According to GFN1-xTB (tight binding), Pd7Al in P-1 (remark: without LO-TO splitting) has a highest Γ-point phonon frequency of 201 cm-1.